Task: estimate the r2SCAN result for layered hexagonal (held flat) Al0.75Sc0.25N with Gd on 16.7% of the cation sites (stress-free, one quasi-random Al28Sc12Gd8N48 cell) (remark: the same calculation in HSE06 missed its lab check; 4f levels left out).
Answer: computed band gap (counting any defect levels) 1.59 eV

Task: estimate the PBE0-D3(BJ)//ωB97X-D3(BJ) result for dissociative electron attachment to gas-phase AlH3(OH2) giving AlH2(OH2)⁻ (a weakly bound complex of fragments) + H (remark: not checked against measurements).
Answer: thermochemical threshold energy at 0 K 2.62 eV

Task: estimate the RPBE//r²SCAN+rVV10 result for the reaction Zn(NMe2)* + F* → Zn vacancy + ZnF(NMe2)(g) at a top Zn atom (originally bonded to 4 F and 1 O) on fluorinated (10-10)-oriented wurtzite ZnO, fluorine areal density 11.9×10¹⁴ cm⁻² (1.34 nm² surface cell) (remark: not checked against measurements; the surface is metastable, as it has a lower form).
Answer: desorption energy of the etch product 1.19 eV

Task: estimate the r2SCAN result for Zr on the Hf site next to H in an interstitial position in baddeleyite-type HfO2 (net magnetization 1 μB (q = 0), 0 μB (q = -1), metastable geometry for q = -1) (remark: one charge is never the lowest (negative U); one charge would lose its carrier to a band; the host also self-traps holes; such energies were too low in their lab check).
Answer: vertical emission energy if radiative (hole capture at charge -1) 4.05 eV

Q: What does vdW-DF2 give for iPrOH adsorbed on bare θ-TaN(0001), ending in Ta (coverage 1.12 per nm², reacted: split into C3H7O (on Ta) and H (on Ta), 1 O-H bond opened) (remark: the same calculation in r2SCAN+rVV10 missed its lab check; the surface is metastable, as it has a lower form; other products may be lower)?
A: The reactive adsorption energy from the gas (negative if exothermic) is -3.79 eV.

Task: estimate the optB88-vdW//r²SCAN+rVV10 result for the reaction O-H* + MoCl5 → O-MoCl4* + HCl at a full inhibitor layer of hexafluoroacetylacetone (enol) (bound by Hhfac + OH* → C5HO2F6* + H2O; 2.7 per nm²), less one molecule per cell, on amorphous Al2O3 with 7.2 OH/nm² (1.11 nm² supercell) (remark: not checked against measurements; one patch of a glass that a learned potential made; the slab has a lower form).
Answer: transition-state energy (relative to the separated reactants) -0.32 eV, activation barrier (from the adsorbed state) 0.65 eV, shift of the transition-state energy by the inhibitor (inhibited less uninhibited surface, each at its best site) 0.91 eV, reaction energy (from the separated reactants to the adsorbed products) -0.37 eV and reaction energy (from the separated reactants to the separated products) -0.60 eV

Task: estimate the harmonic transition-state theory on rev-vdW-DF2 result for the Cl-elimination step SiCl3OCH(CH2N(CH3)2)(CH3)(ad) → SiCl2OCH(CH2N(CH3)2)(CH3)(ad) + Cl(ad) on the Ni/Si termination of NiSi(111) (remark: this method missed its lab check on barriers; it probably has a faster way to split).
Answer: log10 of the forward rate constant in s⁻¹ (200 °C) 2.7, log10 of the forward rate constant in s⁻¹ (300 °C) 4.5, log10 of the forward rate constant in s⁻¹ (400 °C) 5.7, log10 of the backward rate constant in s⁻¹ (300 °C, per site at unit coverages) -6.1 and log10 of the reaction probability per collision from the gas (300 °C) -2.3

Task: estimate the HSE06 on r²SCAN geometries result for an O atom (bonded to 1 In, 1 Ga and 1 Zn at 1.82 to 2.06 Å) in amorphous oxide with a metal composition of In:Ga:Zn = 1:1:2 (defect-free, melt-quenched sample 4) (remark: such values missed their lab check; a learned potential made the glass).
Answer: quadrupole coupling C_Q of ¹⁷O 4.95 MHz